InGaZnO₄ in a low-density amorphous state at 5.53 g/cm³, O atom (neighbours Ga at 1.87 Å (which has 4 O), In at 2.15 Å (5 O), In at 2.19 Å (5 O); 2.86 Å from the defect) at an O vacancy (charge 0; the missing O was bonded to 3 In; nearest metals In at 1.8 Å, In at 2.3 Å, In at 2.3 Å, Ga at 3.6 Å and Zn at 3.6 Å) / LAK ΔSCF on r2SCAN geometries (remark: not checked against measurements; a learned potential made the glass) / core-electron binding energy shift ΔCEBE of O 1s from the O mean in the defect-free film -0.56 eV